Calculated properties

- monoclinic B₇P₄AsSb₂ (Cm), neutral B monovacancy (site 7 of 7), 42-atom host supercell, chemical potentials taken from the elemental phases: MS1 (remark: doubtful: it includes the strain energy of another functional's geometry) formation energy E_f 2.14 eV
- K3ZrTa2O9 (P-3m1), neutral O vacancy (next to 2 Ta), 30-atom cell, from the pure elements: MACE-MPA-0 (machine-learned potential) formation energy E_f 1.07 eV
- tetragonal AuAg₂ (I4₁/amd), neutral Ag monovacancy (next to 8 Ag and 4 Au), supercell of 24 atoms, under silver-rich conditions: HSE06 (remark: doubtful: it includes the strain energy of another functional's geometry) formation energy E_f 0.80 eV
- tetragonal CdHgSe₂ (I-42d), neutral Hg monovacancy, 32-atom host supercell, chemical potentials taken from the elemental phases: SevenNet-0+D3(BJ) (machine-learned potential) formation energy E_f 1.35 eV
- orthorhombic Nb₄WCr₃N₄ (Amm2), neutral N monovacancy (site 3 of 3), 24-atom host supercell, chemical potentials taken from the elemental phases: BEEF-vdW (remark: doubtful: it includes the strain energy of another functional's geometry) formation energy E_f 2.37 eV
- hexagonal Sc₃PtGa₅ (P-62m), neutral antisite Pt on the Sc sublattice, 27-atom host supercell, chemical potentials taken from the elemental phases: MS-PBEl (remark: doubtful: it includes the strain energy of another functional's geometry) formation energy E_f 2.05 eV
- Sc2In3N5 (R3m), neutral In vacancy (site 1 of 3), 30-atom cell, from the pure elements: r2SCAN+D3(BJ)-ATM formation energy E_f 6.49 eV
- orthorhombic ZrGe₂Si₃N₈ (Imm2), neutral Ge monovacancy, 28-atom host supercell, chemical potentials taken from the elemental phases: r2SCAN formation energy E_f 6.93 eV
- rhombohedral SrIr₂Zn (R-3m), neutral Ir monovacancy, 32-atom host supercell, chemical potentials taken from the elemental phases: optPBE-vdW (remark: doubtful: it includes the strain energy of another functional's geometry) formation energy E_f 0.43 eV
- rhombohedral MgIn₂VO₆ (R3), neutral In monovacancy (site 2 of 2), 40-atom host supercell, chemical potentials taken from the elemental phases: PBEsol formation energy E_f 1.34 eV
- monoclinic Au₈Cu₄Bi (C2/m), neutral Au monovacancy (site 1 of 4), 26-atom host supercell, chemical potentials taken from the elemental phases: MACE-MPA-0 (machine-learned potential) formation energy E_f 0.56 eV
- triclinic In₇PAs₄Sb₂ (P1), neutral antisite P on the As sublattice (site 3 of 4), 28-atom host supercell, chemical potentials taken from the elemental phases: r2SCAN+SOC (remark: doubtful: it includes the strain energy of another functional's geometry) formation energy E_f 0.11 eV
- triclinic InAl₂B₂As₅ (P1), neutral B monovacancy (site 1 of 2), 30-atom host supercell, chemical potentials taken from the elemental phases: PBEsol (remark: doubtful) formation energy E_f 1.05 eV
- HC2N3 (Cmc21), neutral H vacancy, 48-atom cell, from the pure elements: r2SCAN+D3(BJ)-ATM formation energy E_f 2.29 eV
- rhombohedral Sr₄SnO₆ (R-3c), neutral interstitial H atom, 44-atom host supercell, chemical potentials taken from the elemental phases: HSE06 (remark: doubtful: it includes the strain energy of another functional's geometry) formation energy E_f 2.21 eV
- monoclinic In₅GaP₃As₃ (Cm), neutral In monovacancy (site 3 of 5), 36-atom host supercell, chemical potentials taken from the elemental phases: r2SCAN+rVV10+SOC (remark: doubtful: it includes the strain energy of another functional's geometry) formation energy E_f 4.40 eV